{"formula": "Ba2CuO3", "sg": "No. 71", "xc": "PBEsol", "calculated band gap [eV]": 0.0}
{"formula": "tetragonal scheelite BiVO4", "sg": "I41/a", "xc": "mBJ", "calculated band gap [eV]": 2.8}
{"formula": "HgCu2SbSe2S2", "sg": "No. 8", "case": "SL with (m, n) = (2, 2)", "xc": "PBEsol", "calculated band gap [eV]": 0.0}
{"formula": "TaSeS", "sg": "R3m", "case": "1 + 1 superlattice", "xc": "HSE06+D3(BJ)", "calculated band gap [eV]": 0.0, "observed": "TaSeS (phase not stated): band gap = 0 eV (a metal, no gap)"}
{"formula": "CeSnO4", "sg": "No. 166", "case": "SL with (m, n) = (1, 1)", "xc": "LAK", "calculated band gap [eV]": 1.8}
{"formula": "TaNbS4", "sg": "No. 164", "case": "SL with (m, n) = (2, 2)", "xc": "HSE12s", "calculated band gap [eV]": 0.0}
{"formula": "Mg4Ru2CuAg", "sg": "P4/mmm", "case": "3 + 3 superlattice", "xc": "rev-vdW-DF2", "calculated band gap [eV]": 0.0}
{"formula": "BaCaZn2Bi2H2", "sg": "No. 6", "case": "SL with (m, n) = (1, 1)", "xc": "HSE06", "calculated band gap [eV]": 1.0}
{"formula": "B11 TiAg", "sg": "P4/nmm", "xc": "r²SCAN-L", "calculated band gap [eV]": 0.0}
{"formula": "Fe3Pd4Ni", "sg": "No. 139", "xc": "HSE06", "calculated band gap [eV]": 0.0}
{"formula": "Zr2CuRh", "sg": "No. 65", "case": "SL with (m, n) = (2, 2)", "xc": "LDA", "calculated band gap [eV]": 0.0}
{"formula": "SiSe2", "sg": "No. 72", "xc": "M08-SO", "calculated band gap [eV]": 5.1, "observed": "SiSe2 (phase not stated): band gap = 2.4 eV"}
{"formula": "Zr4Mn3Rh", "sg": "No. 123", "xc": "LAK", "calculated band gap [eV]": 0.0}
{"formula": "Sn3Pb3S2Te4", "sg": "No. 6", "xc": "HSE06", "calculated band gap [eV]": 0.3}
{"formula": "LaSc2Si", "sg": "No. 63", "xc": "HISS", "calculated band gap [eV]": 0.0}
{"formula": "NiGe2", "sg": "No. 225", "xc": "HISS", "calculated band gap [eV]": 0.0}
{"formula": "ZrTa2N", "sg": "P4/nmm", "xc": "r2SCAN", "calculated band gap [eV]": 0.0}
{"formula": "Pt4Ag2InGa", "sg": "No. 123", "case": "SL with (m, n) = (1, 1)", "xc": "PBEsol", "calculated band gap [eV]": 0.0}
{"formula": "Al2SeSBrCl", "sg": "No. 6", "case": "SL with (m, n) = (1, 1)", "xc": "CAM-B3LYP", "calculated band gap [eV]": 6.6}
{"formula": "Hf2Ru", "sg": "No. 123", "xc": "PBEsol", "calculated band gap [eV]": 0.0}
{"formula": "ZnCdS2", "sg": "No. 123", "case": "SL with (m, n) = (3, 3)", "xc": "PBEsol", "calculated band gap [eV]": 0.0}
{"formula": "AgCO3", "sg": "R-3c", "xc": "PBEsol", "calculated band gap [eV]": 0.0}
{"formula": "Rb2Al2BiAsH2", "sg": "Pc", "case": "2 + 2 superlattice", "xc": "r2SCAN", "calculated band gap [eV]": 1.8}
{"formula": "SrMg2Ge2", "sg": "No. 139", "xc": "r2SCAN", "calculated band gap [eV]": 0.0}